Simulation summary

SrZn4Si2 (Cmmm) | r²SCAN | interband ε2 (0.5 eV): 16 | interband ε2 (0.75 eV): 18 | interband ε2 (1 eV): 18 | interband ε2 (1.25 eV): 19 | interband ε2 (1.5 eV): 21 | interband ε2 (2 eV): 29
Ga$_2$Au$_2$Sr (I4/mmm) | r²SCAN | interband ε2 (0.5 eV): 58 | interband ε2 (0.75 eV): 35 | interband ε2 (1 eV): 18 | interband ε2 (1.25 eV): 22 | interband ε2 (1.5 eV): 25 | interband ε2 (2 eV): 14
Ba2CuAu3Sb4 (P-4m2) | r2SCAN+rVV10 | interband ε2 (0.5 eV): 41 | interband ε2 (0.75 eV): 23 | interband ε2 (1 eV): 16 | interband ε2 (1.25 eV): 8.5 | interband ε2 (1.5 eV): 8.3 | interband ε2 (2 eV): 15
Rh$_6$TaSc (Fm$\bar{3}$m) | r²SCAN | interband ε2 (3 eV): 25 | interband ε2 (5 eV): 9.7
AgZn4Al (C2/c) | r²SCAN | interband ε2 (3 eV): 13 | interband ε2 (5 eV): 2.5
Sc4Ga5Al (P4/m) | r²SCAN | interband ε2 (0.5 eV): 40 | interband ε2 (0.75 eV): 37 | interband ε2 (1 eV): 37 | interband ε2 (1.25 eV): 30 | interband ε2 (1.5 eV): 22 | interband ε2 (2 eV): 22
Al$_2$CuLa$_2$ (C2/m) | r²SCAN | interband ε2 (0.5 eV): 72 | interband ε2 (0.75 eV): 48 | interband ε2 (1 eV): 41 | interband ε2 (1.25 eV): 32 | interband ε2 (1.5 eV): 26 | interband ε2 (2 eV): 23
Al$_2$GaNb (I$\bar{4}$m2) | r²SCAN | interband ε2 (3 eV): 27 | interband ε2 (5 eV): 20
AlZn$_3$Ag$_4$Ba$_2$ (P$\bar{4}$m2) | r²SCAN | interband ε2 (3 eV): 4.2 | interband ε2 (5 eV): 3.9
Sr2RuGa6 (P-3m1) | r²SCAN | interband ε2 (0.5 eV): 100 | interband ε2 (0.75 eV): 59 | interband ε2 (1 eV): 54 | interband ε2 (1.25 eV): 49 | interband ε2 (1.5 eV): 35 | interband ε2 (2 eV): 19
skutterudite Ru$_4$LaAs$_{12}$ | r²SCAN | interband ε2 (0.5 eV): 17 | interband ε2 (0.75 eV): 5.8 | interband ε2 (1 eV): 6.4 | interband ε2 (1.25 eV): 5.5 | interband ε2 (1.5 eV): 4.0 | interband ε2 (2 eV): 14
In$_2$Pt$_9$Sb (P4/mmm) | r²SCAN | interband ε2 (0.5 eV): 18 | interband ε2 (0.75 eV): 24 | interband ε2 (1 eV): 29 | interband ε2 (1.25 eV): 41 | interband ε2 (1.5 eV): 41 | interband ε2 (2 eV): 44